In2BeS4 (space group #227) by DFT (r2SCAN) → mass per unit volume 4.39 g/cm³, formation energy ΔEcp relative to the most competing phases 89 meV atom⁻¹, cohesive energy (E_coh) 3.72 eV atom⁻¹
ordered ZnTe0.75Se0.25 (space group #215) by r²SCAN+rVV10 → mass per unit volume 5.63 g/cm³, formation energy ΔEcp relative to the most competing phases 18 meV atom⁻¹, cohesive energy (E_coh) 2.71 eV atom⁻¹